DFT results

Within PBEsol, rhombohedral LaCr4Se8 (R-3m) (spins ferromagnetic) is found to have a net spin moment of 0.85 μ_B/atom.

Within PBEsol, monoclinic CdMnS2 (Cm) (+1% biaxial strain in the (100) plane) is found to have a net spin moment of 0.00 μ_B/atom.

Within HSE06, hexagonal NbCo2 (P6_3/mmc) (-1.5% uniaxial strain along [0001], other dimensions held) is found to have a net spin moment of 1.58 μ_B/atom.

tetragonal Pu2Pt2Ge (P4/mbm) was studied in LDA (remark: not the ground state), where its net spin moment equals 1.99 μ_B/atom.

tetragonal MnCoZrSi2 (I-4m2) was studied in SOGGA, where its net spin moment equals 0.38 μ_B/atom.

Within PBEsol, tetragonal HfFe2Pd9 (P4/mmm) is found to have a net spin moment of 0.72 μ_B/atom.

monoclinic V2OH2F2 (C2/c) (+3.6% shear strain between [010] and [001]) was studied in PBEsol, where its net spin moment equals 0.57 μ_B/atom.

Within HSE06, orthorhombic CuNi (Pmma) (on the lattice of CuPt) is found to have a net spin moment of 0.48 μ_B/atom.

Within PBEsol, Cr4AlN3 (P63/mmc) (on the lattice of Ti4AlN3) is found to have a net spin moment of 1.03 μ_B/atom.

Within BEEF-vdW, tetragonal Mo3Mn2 (P4/mmm) is found to have a net spin moment of 0.39 μ_B/atom.

tetragonal Hf2Ir2Co2InSn (P-4m2) (on the lattice of Hf2Ir2Co2ZnIn) was studied in WC, where its net spin moment equals 0.37 μ_B/atom.

tetragonal ScTiMn4 (P4/mmm) was studied in PBEsol, where its net spin moment equals 0.23 μ_B/atom.

Within SOGGA, Rb3CrTe4 (I-43m) (-1.5% biaxial strain in the (001) plane) is found to have a net spin moment of 0.12 μ_B/atom.

Within vdW-DF2, orthorhombic Cu2CoGaSe4 (Fmm2) (spins parallel) is found to have a net spin moment of 0.28 μ_B/atom.

hexagonal Re3Se2Te4 (P-6m2) was studied in rVV10, where its net spin moment equals 0.19 μ_B/atom.

Within vdW-DF, tetragonal RhNi3Cu4 (I4/mmm) is found to have a net spin moment of 0.16 μ_B/atom.